DFT results

r2SCAN gives Pb$_3$Si$_4$C$_2$Ge$_5$ (No. 160) (same cell size and shape as Sn$_3$Si$_4$C$_2$Ge$_5$) a mean distance to the nearest neighbour of 2.274 Å.

WC gives TiNiCo$_2$ (No. 123) (under an applied pressure of 7.5 GPa) a magnetic moment of 0.32 μB/atom.

HSE06 predicts that Na$_3$SbO$_4$ (No. 217) has a theoretical smallest direct gap of 4.018 eV.

rev-vdW-DF2 gives MoVS$_2$Se$_2$ (No. 187) a magnetic moment of 0.12 μB/atom.

PET-MAD-S 1.6 (machine-learned potential) predicts that Ba2Cd2AsSbF2 (P4mm) has a bulk modulus of 44 GPa.

PET-OMat-S (machine-learned potential) gives PbZnSn$_2$SeS$_3$ (No. 8) (remark: doubtful: it relaxed to a cell whose proportions differ from the given one's by over 8%) a bulk modulus of 12 GPa.

rev-vdW-DF2 gives Bi$_2$Se$_5$ (No. 12) a density of 6.480 g/cm³, a mean distance to the nearest neighbour of 2.712 Å, a lattice constant a of 13.37 Å, a lattice constant b of 3.915 Å, a lattice constant c of 8.386 Å and a β of the conventional cell of 108.4 °.

HSE06 predicts that GaIn$_3$P$_3$As (No. 6) has a theoretical band gap of 1.07 eV.

LDA gives FePt$_2$Pd$_6$ (No. 12) (+4.5% [001]/[010] shear strain) a magnetic moment of 0.51 μB/atom.

AM05+U gives WNbO$_4$ (No. 109) (same cell size and shape as WVO$_4$) a density of states within about 0.4 eV of the Fermi level of 0.294 states/eV per atom.

rSCAN gives Mg$_5$PdIn (No. 123) a density of states within about 0.2 eV of the Fermi level of 0.329 states/eV per atom.

r2SCAN gives CaTi$_2$O$_5$ (No. 2) (same cell size and shape as CaGe$_2$O$_5$) a theoretical smallest direct gap of 3.470 eV.

B1WC predicts that Ba$_2$Sr$_2$Se$_3$Te (No. 139) (under an applied pressure of 8 GPa) has a theoretical band gap of 2.22 eV.

r2SCAN gives La$_2$PdAs$_2$ (No. 194) (+1% (0001) biaxial strain) a strain normal to the (0001) plane of -0.863 %.

PBEsol predicts that SiGa (No. 119) has a formation energy of 0.21 eV/atom.

LDA+SOC gives Kr (Fm-3m) a theoretical band gap of 6.56 eV. As measured, Kr (solid) has a band gap of 11.6 eV (ionization to conduction band bottom).